Computed values

At the r²SCAN level, CoTe [P63/mmc] (remark: metallic, and in good metals electrons carry most of the heat) shows a bulk over shear modulus of 1.81, a longitudinal sound speed of 4.12 km/s, a transverse sound speed of 2.33 km/s, a mean sound speed of 2.59 km/s, a Debye temperature of 290 K and a minimum lattice thermal conductivity of 0.69 W/(m K).
At the r²SCAN level, orthorhombic AlFePd6 [Cmmm] (remark: metallic, and in good metals electrons carry most of the heat) shows a bulk over shear modulus of 3.06, a longitudinal sound speed of 4.94 km/s, a transverse sound speed of 2.36 km/s, a mean sound speed of 2.65 km/s, a Debye temperature of 323 K and a minimum lattice thermal conductivity of 0.90 W/(m K).
At the r²SCAN level, tetragonal Ge3Ir4Sr2Zn [P-4m2] (remark: metallic, and in good metals electrons carry most of the heat) shows a bulk over shear modulus of 2.53, a longitudinal sound speed of 4.38 km/s, a transverse sound speed of 2.23 km/s, a mean sound speed of 2.50 km/s, a Debye temperature of 281 K and a minimum lattice thermal conductivity of 0.70 W/(m K).
According to r2SCAN+rVV10, triclinic C6H5NO7PbS [P-1] has a bulk over shear modulus of 2.49, a longitudinal sound speed of 3.40 km/s, a transverse sound speed of 1.74 km/s, a mean sound speed of 1.95 km/s, a Debye temperature of 263 K and a minimum lattice thermal conductivity of 0.78 W/(m K).
At the r²SCAN level, NiRh4CuGa2 [P4/mmm] (remark: metallic, and in good metals electrons carry most of the heat) shows a bulk over shear modulus of 2.50, a longitudinal sound speed of 5.59 km/s, a transverse sound speed of 2.86 km/s, a mean sound speed of 3.20 km/s, a Debye temperature of 405 K and a minimum lattice thermal conductivity of 1.1 W/(m K).
At the r²SCAN level, hexagonal C6CoErN6 [P63/mmc] shows a bulk over shear modulus of 3.52, a longitudinal sound speed of 6.22 km/s, a transverse sound speed of 2.82 km/s, a mean sound speed of 3.18 km/s, a Debye temperature of 339 K and a minimum lattice thermal conductivity of 0.85 W/(m K).
At the r²SCAN level, SrAgAuIn [R3m] (remark: metallic, and in good metals electrons carry most of the heat) shows a bulk over shear modulus of 2.12, a longitudinal sound speed of 3.05 km/s, a transverse sound speed of 1.64 km/s, a mean sound speed of 1.83 km/s, a Debye temperature of 185 K and a minimum lattice thermal conductivity of 0.40 W/(m K).
At the r²SCAN level, tetragonal IrRu4Sc5 [P4/mmm] (remark: metallic, and in good metals electrons carry most of the heat) shows a bulk over shear modulus of 2.43, a longitudinal sound speed of 5.40 km/s, a transverse sound speed of 2.78 km/s, a mean sound speed of 3.12 km/s, a Debye temperature of 366 K and a minimum lattice thermal conductivity of 0.95 W/(m K).
Experiment gives LaN (Fm-3m) a Debye temperature of 300 K (B1, calorimetric, computed per mole of metal atoms only, low-temperature specific heat). At the r²SCAN level, rocksalt LaN [Fm-3m] shows a bulk over shear modulus of 1.83, a longitudinal sound speed of 5.78 km/s, a transverse sound speed of 3.25 km/s, a mean sound speed of 3.62 km/s, a Debye temperature of 406 K and a minimum lattice thermal conductivity of 0.97 W/(m K).
At the r²SCAN level, NdPtIn [P-62m] (remark: metallic, and in good metals electrons carry most of the heat) shows a bulk over shear modulus of 3.01, a longitudinal sound speed of 3.67 km/s, a transverse sound speed of 1.76 km/s, a mean sound speed of 1.98 km/s, a Debye temperature of 207 K and a minimum lattice thermal conductivity of 0.49 W/(m K).
According to r2SCAN+U, triclinic GeMnO5Pr [P-1] has a bulk over shear modulus of 2.19, a longitudinal sound speed of 6.03 km/s, a transverse sound speed of 3.21 km/s, a mean sound speed of 3.59 km/s, a Debye temperature of 460 K and a minimum lattice thermal conductivity of 1.3 W/(m K).
At the r²SCAN level, orthorhombic FeGe8Y4 [Pmm2] (remark: metallic, and in good metals electrons carry most of the heat) shows a bulk over shear modulus of 1.64, a longitudinal sound speed of 4.83 km/s, a transverse sound speed of 2.80 km/s, a mean sound speed of 3.11 km/s, a Debye temperature of 338 K and a minimum lattice thermal conductivity of 0.77 W/(m K).
According to r²SCAN, Zr4AuAs [P4/mcc] (remark: metallic, and in good metals electrons carry most of the heat) has a bulk over shear modulus of 2.18, a longitudinal sound speed of 4.91 km/s, a transverse sound speed of 2.62 km/s, a mean sound speed of 2.93 km/s, a Debye temperature of 319 K and a minimum lattice thermal conductivity of 0.75 W/(m K).
At the r2SCAN+U level, spinel CoMn2O4 shows a bulk over shear modulus of 2.59, a longitudinal sound speed of 6.80 km/s, a transverse sound speed of 3.43 km/s, a mean sound speed of 3.85 km/s, a Debye temperature of 517 K and a minimum lattice thermal conductivity of 1.5 W/(m K).
According to r²SCAN, monoclinic BiO4Ru [C2/c] has a bulk over shear modulus of 1.63, a longitudinal sound speed of 4.75 km/s, a transverse sound speed of 2.76 km/s, a mean sound speed of 3.06 km/s, a Debye temperature of 393 K and a minimum lattice thermal conductivity of 1.1 W/(m K).
At the r²SCAN level, monoclinic CrSe8Ti4 [C2/m] (remark: metallic, and in good metals electrons carry most of the heat) shows a bulk over shear modulus of 1.37, a longitudinal sound speed of 4.31 km/s, a transverse sound speed of 2.62 km/s, a mean sound speed of 2.90 km/s, a Debye temperature of 313 K and a minimum lattice thermal conductivity of 0.70 W/(m K).